First-principles data

r²SCAN+rVV10 gives the point defect V$_{As}^{0}$ (site 3 of 4) in orthorhombic In$_7$GaP$_2$As$_6$ [Pmm2] (32 atoms per supercell, pure elements as reference) (remark: doubtful: it includes the strain energy of another functional's geometry) an energy of formation of 2.89 eV. optB88-vdW gives the point defect V$_{Sr}^{0}$ in orthorhombic SrMg$_4$Ga$_2$ [Cmmm] (42-atom supercell) a D(E) averaged from about 0.4 eV below to about 0.4 eV above E$_F$ of 0.456 states/eV per atom. GGA-PBEsol predicts that the (001) facet of monoclinic CsAlSe$_2$ [C2/c] (d$_{slab}$ = 22.2 Å) has a conduction band minimum below the vacuum level of 2.67 eV. LDA gives the (010) facet of monoclinic PbCd$_2$ZnSe$_4$ [Cm] (d$_{slab}$ = 10.6 Å) a calculated VBM–CBM gap of 0.98 eV. HSE predicts that the (001) surface of Au5Zn2Ga2 [C2/m] (10.5 Å film) has a workfunction of 4.30 eV. WC predicts that the (100) facet of tetragonal TaZn$_8$ [I4/mmm] (d$_{slab}$ = 8.2 Å) has a D(E) averaged from about 0.2 eV below to about 0.2 eV above E$_F$ of 0.451 states/eV per atom. GGA-PBEsol gives monoclinic Ni$_2$PtF$_8$ [C2/m] (remark: not the ground state) a heat of formation of -1.45 eV per atom. r²SCAN gives a neutral chlorine antisite on the bromine site (ClBr) in Br₄Cl₂Cs₂Ru [#139] (36-atom cell) an average outward displacement of the defect's nearest neighbors of 0.001 Å and a largest host-atom relaxation distance of 0.057 Å. GGA-PBEsol gives the point defect Sn$_{Pt}^{0}$ in monoclinic SnPtO$_4$ [P2/m] (24-atom supercell) a calculated largest E$_g$ near the Fermi energy of 0.662 eV and a calculated gap between the highest occupied and lowest unoccupied levels of 0.662 eV. GGA-PBEsol gives Sc8InS4 [I4/m] a stiffness matrix element C33 of 154.3 GPa, a stiffness matrix element C44 of 52.54 GPa, a Hill-averaged Poisson ratio of 0.293, a longitudinal sound velocity v$_l$ (polycrystalline) of 5.918 km s⁻¹, a transverse elastic wave velocity in the polycrystal of 3.203 km s⁻¹ and a Debye temperature from elastic wave velocities of 392.0 K. r²SCAN+D3(BJ)+SOC gives an isolated sheet of monoclinic CaCdI$_4$ [C2/m] (1 layer thick) an energy of cleavage of 0.18 J/m^2. SOGGA gives a sheet of Ta2AgF12 [P-1] (2 layers) a workfunction of 8.49 eV. MACE-MPA-0 (machine-learned potential) predicts that GdCuO3 [Pnma] has a V/N of 12.2 Å3/atom. GGA-PBEsol gives tetragonal AgIn$_2$AsSe$_2$ [I$\bar{4}$m2] a V/N of 27.7 Å3/atom. HSE gives Al substituting for Si (site 2 of 2) in CaPd3Si2 [Imm2] (1 in 12) a D(E) averaged from about 0.4 eV below to about 0.4 eV above E$_F$ of 0.278 states/eV per atom. r²SCAN predicts that monoclinic HfTi$_3$O$_8$ [Cm] has a lattice parameter a of 10.54 Å, a b of 3.845 Å and a unit cell dimension c of 7.656 Å. HISS gives the (101) surface of TiNb2Ru3 [P4/mmm] (11.6 Å film) (remark: doubtful: it includes the strain energy of another functional's geometry) a γ$_{surf}$ of 2.72 J/m^2. mBEEF predicts that the (100) facet of tetragonal Pd$_7$InGe$_2$ [I4/mmm] (d$_{slab}$ = 8.0 Å) (remark: doubtful: it includes the strain energy of another functional's geometry) has a γ$_{surf}$ of 1.22 J/m^2. GGA-PBEsol gives the (10-10) surface of Ca2HfIr3 [P63/mmc] (4.9 Å film) a workfunction of 2.99 eV. PET-OMat-S (machine-learned potential) predicts that the (110) facet of monoclinic Nb$_4$Pt [C2/m] (d$_{slab}$ = 13.0 Å) has a γ$_{surf}$ of 2.14 J/m^2. r²SCAN+rVV10 gives hexagonal Cu₄ScLa [P6/mmm, #191] a D(E) averaged from about 0.2 eV below to about 0.2 eV above E$_F$ of 0.684 states/eV per atom. MS-B86bl gives a neutral Ag-on-In antisite in AgInBi [F-43m] (24-atom cell, from the pure elements) (remark: doubtful) an energy of formation of 0.25 eV. SOGGA predicts that monoclinic Cu$_4$Zn$_2$SnPbS$_8$ [Pm] has a D(E) averaged from about 0.4 eV below to about 0.4 eV above E$_F$ of 0.258 states/eV per atom. EAM (force field) gives the (001) facet of beta-TiCu$_4$ (d$_{slab}$ = 6.4 Å) a γ$_{surf}$ of 1.64 J/m^2. r²SCAN+D3(BJ)+SOC predicts that the point defect Au$_{Cu}$ in orthorhombic CaCu$_2$O$_3$ [Pmmn] (1-in-16 replacement) (remark: doubtful: it includes the strain energy of another functional's geometry) has a substitution energy E$_{sub}$ of 1.46 eV. PET-OMat-S (machine-learned potential) gives the (11-20) surface of CoPtNi5 [R3m] (5.1 Å film) a γ$_{surf}$ of 2.25 J/m^2. HSE predicts that the (010) facet of monoclinic Sr$_2$MgPt$_2$Sn$_3$ [Cm] (d$_{slab}$ = 11.1 Å) has a workfunction of 3.75 eV. rMS-RPBEl gives the point defect Bi$_{Zr}$ in tetragonal Ba$_2$ZrTiO$_6$ [P4mm] (1-in-4 replacement) (remark: doubtful: it includes the strain energy of another functional's geometry) a substitution energy E$_{sub}$ of 8.43 eV. GGA-PBEsol predicts that tetragonal VMoTaO$_6$ [P$\bar{4}$2$_1$m] has a D(E) averaged from about 0.4 eV below to about 0.4 eV above E$_F$ of 0.328 states/eV per atom. HSE gives the (11$\bar{2}$0) facet of trigonal Nb$_3$MoAl$_2$C$_2$ [P3m1] (d$_{slab}$ = 4.6 Å) a calculated VBM–CBM gap of 0.00 eV. r²SCAN gives rhombohedral LaAuGa$_2$ [R$\bar{3}$m] a lattice parameter a of 4.355 Å and a unit cell dimension c of 16.22 Å. HSE gives the (11$\bar{2}$0) facet of rhombohedral MgZn$_4$S$_3$Te$_2$ [R3m] (d$_{slab}$ = 4.0 Å) a γ$_{surf}$ of 0.18 J/m^2.